{"compound": "Rb2HgBr3Cl", "space_group": "Cm", "method": "r2SCAN+SOC", "V/N [Å³ per atom]": 35.5}
{"compound": "BaS2", "space_group": "I4/mcm, No. 140", "system": "(001)-plane biaxial strain: +1%", "method": "vdW-DF2", "strain energy per atom [meV/atom]": 1.503, "average in-plane normal stress (+ tensile, − compressive) [GPa]": 0.879}
{"compound": "ZrGe2C3", "space_group": "Imm2, No. 44", "method": "vdW-DF2", "calculated direct gap Eg,dir [eV]": 1.105}
{"compound": "Hf3SnO8", "space_group": "P-43m, No. 215", "method": "r2SCAN+SOC", "calculated band-gap energy [eV]": 4.66}
{"compound": "InGaAl2P4", "space_group": "Amm2, No. 38", "method": "DFT (r2SCAN)", "V/N [Å³ per atom]": 21.7}
{"compound": "V2AuC", "space_group": "R-3m, No. 166", "method": "DFT (r2SCAN)", "resistivity–mean free path product in the basal plane [10⁻¹⁶ Ω m²]": 9.207, "ρ0λ along c [10⁻¹⁶ Ω m²]": 19.59}
{"compound": "Hf3TiCN3", "space_group": "Immm, No. 71", "method": "PET-MAD-S 1.6 (machine-learned potential)", "bulk modulus B0 [GPa]": 237}
{"compound": "Al3PSb2", "space_group": "I-4m2", "method": "PBEsol+D3", "calculated direct gap Eg,dir [eV]": 0.808}
{"compound": "Au", "space_group": "Fm-3m", "system": "+1.5% uniaxial strain along [111], other dimensions held", "method": "MS0", "resistivity–mean free path product in the basal plane [10⁻¹⁶ Ω m²]": 8.281, "ρ0λ along c [10⁻¹⁶ Ω m²]": 8.483, "strain energy per atom [meV/atom]": 2.499, "applied uniaxial stress (σ > 0 for tension) [GPa]": 2.884}
{"compound": "cubic double perovskite Sr2AlNbO6", "method": "DFT (LDA)", "calculated direct gap Eg,dir [eV]": 2.997}
{"compound": "W3MoS2Se6", "space_group": "P3m1, No. 156", "system": "(0001)-plane biaxial strain: +1.5%", "method": "r2SCAN+D3(BJ)", "V/N [Å³ per atom]": 20.3}
{"compound": "LiAgGa2Te4", "space_group": "I-42m, No. 121", "method": "DD-PBE0+SOC", "calculated direct gap Eg,dir [eV]": 0.731}
{"compound": "MgBe7S5Se3", "space_group": "P3m1", "method": "DFT (PBEsol)", "electron effective mass m* [m_e]": 0.51}
{"compound": "YAgZrS4", "space_group": "Imma, No. 74", "method": "DFT (PBEsol)", "electron effective mass m* [m_e]": 0.26}
{"compound": "InGa2AsP2", "space_group": "I-4m2, No. 119", "method": "MS-B86bl", "electron effective mass m* [m_e]": 0.07}
{"compound": "Cu6InSb", "space_group": "P-6m2, No. 187", "method": "DFT (r2SCAN)", "ρ [g cm⁻³]": 9.068, "mean nearest-neighbour (NN) spacing [Å]": 2.608, "a-axis lattice constant [Å]": 5.548, "lattice parameter c [Å]": 4.244, "mean distance between the copper site and the 12 closest atoms [Å]": 2.706}